tetragonal Ru2HfGe2 [I4/mmm]; PBEsol+DMFT; max. long-lived d moment (PM state): 0.052 μB; maximum instantaneous local moment of a d shell: 1.441 μB; quasi-particle mass in units of the bare band mass: 1.076
monoclinic NbFe2Au8 [C2/m]; PBEsol+DMFT; max. long-lived d moment (PM state): 2.698 μB; maximum instantaneous local moment of a d shell: 2.827 μB
Ag2CuAlS4 [I-4]; PBEsol+DMFT; max. long-lived d moment (PM state): 0.034 μB; maximum instantaneous local moment of a d shell: 0.459 μB; quasi-particle mass in units of the bare band mass: 1.008
MnSe2 [Cmmm]; PBEsol+DMFT; max. long-lived d moment (PM state): 3.294 μB; maximum instantaneous local moment of a d shell: 3.538 μB
Fe3Ir8 [C2/m], +1.12% shear strain between [001] and [010]; PBEsol+DMFT; max. long-lived d moment (PM state): 1.176 μB; maximum instantaneous local moment of a d shell: 2.150 μB; quasi-particle mass in units of the bare band mass: 1.806
2H-NbSe2 [P63/mmc]; PBEsol+DMFT; max. long-lived d moment (PM state): 0.286 μB; maximum instantaneous local moment of a d shell: 1.713 μB; quasi-particle mass in units of the bare band mass: 1.210
orthorhombic W6CoPtNi4 [Amm2], lattice parameters set to Fe6CoPtNi4 values; PBEsol+DMFT; max. long-lived d moment (PM state): 0.145 μB; maximum instantaneous local moment of a d shell: 1.413 μB; quasi-particle mass in units of the bare band mass: 1.134
orthorhombic Fe3B [Pnma], (010) in-plane biaxial strain of +2%; PBEsol+DMFT; max. long-lived d moment (PM state): 1.398 μB; maximum instantaneous local moment of a d shell: 2.171 μB; quasi-particle mass in units of the bare band mass: 2.554
monoclinic Pd3Co2In2 [C2/m], (100) in-plane biaxial strain of +3%; PBEsol+DMFT; max. long-lived d moment (PM state): 1.358 μB; maximum instantaneous local moment of a d shell: 1.770 μB; quasi-particle mass in units of the bare band mass: 4.035
cubic Nd3FeSn [Pm-3m]; PBEsol+DMFT; max. long-lived d moment (PM state): 0.185 μB; maximum instantaneous local moment of a d shell: 1.628 μB; quasi-particle mass in units of the bare band mass: 1.121
tetragonal Nb5CoZn4 [P4/mmm]; PBEsol+DMFT; max. long-lived d moment (PM state): 0.545 μB; maximum instantaneous local moment of a d shell: 1.761 μB; quasi-particle mass in units of the bare band mass: 1.411
Fe3InSn2 [P6/mmm], at 8 GPa; PBEsol+DMFT; max. long-lived d moment (PM state): 1.388 μB; maximum instantaneous local moment of a d shell: 2.077 μB; quasi-particle mass in units of the bare band mass: 3.521
trigonal BaTiRuO6 [P-31m], under 4.5 GPa; PBEsol+DMFT; max. long-lived d moment (PM state): 0.379 μB; maximum instantaneous local moment of a d shell: 1.714 μB; quasi-particle mass in units of the bare band mass: 1.068
rhombohedral La2Co3Ga [R-3m]; PBEsol+DMFT; max. long-lived d moment (PM state): 0.211 μB; maximum instantaneous local moment of a d shell: 1.449 μB; quasi-particle mass in units of the bare band mass: 1.442
Nb4WCr3N4 [Amm2]; PBEsol+DMFT; max. long-lived d moment (PM state): 0.098 μB; maximum instantaneous local moment of a d shell: 1.945 μB; quasi-particle mass in units of the bare band mass: 1.175
orthorhombic Ni5Ag3 [Fmmm], uniaxially strained by -3.6% along [100]; PBEsol+DMFT; max. long-lived d moment (PM state): 0.446 μB; maximum instantaneous local moment of a d shell: 1.020 μB; quasi-particle mass in units of the bare band mass: 3.002
orthorhombic MoPdPt [Cmmm]; PBEsol+DMFT; max. long-lived d moment (PM state): 0.138 μB; maximum instantaneous local moment of a d shell: 1.791 μB; quasi-particle mass in units of the bare band mass: 1.098
tetragonal MgMnSe2 [P4/mmm], under 2.5 GPa; PBEsol+DMFT (remark: not the ground state); max. long-lived d moment (PM state): 4.440 μB; maximum instantaneous local moment of a d shell: 4.488 μB
FeCN2 [P63/mmc]; PBEsol+DMFT (remark: not the ground state); max. long-lived d moment (PM state): 3.752 μB; maximum instantaneous local moment of a d shell: 3.789 μB
Co2NiIn3 [P4/mmm]; PBEsol+DMFT; max. long-lived d moment (PM state): 0.425 μB; maximum instantaneous local moment of a d shell: 1.415 μB; quasi-particle mass in units of the bare band mass: 1.770
wolframite-type MnMoO4, (001) in-plane biaxial strain of -0.75%; PBEsol+DMFT; max. long-lived d moment (PM state): 4.740 μB; maximum instantaneous local moment of a d shell: 4.769 μB
rhombohedral Fe6Si [R-3m]; PBEsol+DMFT; max. long-lived d moment (PM state): 2.050 μB; maximum instantaneous local moment of a d shell: 2.442 μB
TiV2N [P4/nmm]; PBEsol+DMFT; max. long-lived d moment (PM state): 0.341 μB; maximum instantaneous local moment of a d shell: 1.915 μB; quasi-particle mass in units of the bare band mass: 1.338
FeCo4Ni [P6/mmm]; PBEsol+DMFT; max. long-lived d moment (PM state): 2.219 μB; maximum instantaneous local moment of a d shell: 2.574 μB